When Y3SbSe6 in Cmc21 is calculated with r2SCAN+rVV10, the average volume of yttrium atoms by Bader partitioning is 15.5 Å3, the average volume of antimony atoms by Bader partitioning is 25.3 Å3 and the average volume of selenium atoms by Bader partitioning is 32.7 Å3.
We ran r2SCAN on CeUZn2Sb2O2 in P4mm and found that its partial DOS of Sb 5p states at EF per eV and Sb atom is 0.006 and its partial DOS of O 2p states at EF per eV and O atom is 0.007.
We ran r2SCAN+rVV10 on Y6Si2SbSe3 in C2/m and found that its energy width ΔE of the hyperbolic window is 0.00 eV and its mean interband ε″ (800–2500 nm) is 5.1.
When RbLiMoCl6 in C2 is calculated with r2SCAN+U+rVV10, the Js is 0.091 T.
We ran r2SCAN on Nb2WMo in F-43m and found that its interband imaginary permittivity ε″ at 0.5 eV is 43, its interband imaginary permittivity ε″ at 0.75 eV is 35, its interband imaginary permittivity ε″ at 1 eV is 27, its interband imaginary permittivity ε″ at 1.25 eV is 21, its interband imaginary permittivity ε″ at 1.5 eV is 26 and its interband imaginary permittivity ε″ at 2 eV is 24.
We ran r2SCAN on Ta4NiB in P4/mcc and found that its formation energy per atom is -0.41 eV/atom.
We ran HSE06 on K3Na2TlBr6 in C2/m and found that its computed lowest direct bandgap is 4.61 eV, its computed band gap including spin-orbit coupling is 4.32 eV and its computed spin-orbit-corrected direct band-gap energy is 4.35 eV.
When YCoS3 in Pnma is calculated with HSE06, the computed band gap is 0.98 eV.
We ran r2SCAN on ScMn4Al8 in I4/mmm and found that its modulus of rigidity is 84.5 GPa, its modulus of elasticity is 197 GPa, its Poisson's ratio σ is 0.17, its density is 4.10 g/cm3, its bulk modulus B is 98.5 GPa and its universal anisotropic index is 0.10.
We ran r2SCAN+U on CaNiP2O7 in P-1 and found that its magnetic moment is 0.00 Bohr magnetons per atom.
We ran r2SCAN on Mo2Mn3Si in R-3m and found that its plasma frequency ωp is 2.07 eV, its √⟨v_F²⟩ is 1.88 ×10⁵ m/s, its bulk resistivity × electron mean free path is 23.2 ×10⁻¹⁶ Ω m², its ħω_p,min is 2.01 eV, its maximum Drude plasma frequency is 2.10 eV and its ρλ product along the best axis is 23.1 ×10⁻¹⁶ Ω m².
When BaCaPtSi3 in Fmmm is calculated with r2SCAN, the interband imaginary permittivity ε″ at 0.5 eV is 42, the interband imaginary permittivity ε″ at 0.75 eV is 26, the interband imaginary permittivity ε″ at 1 eV is 15, the interband imaginary permittivity ε″ at 1.25 eV is 11, the interband imaginary permittivity ε″ at 1.5 eV is 12 and the interband imaginary permittivity ε″ at 2 eV is 11.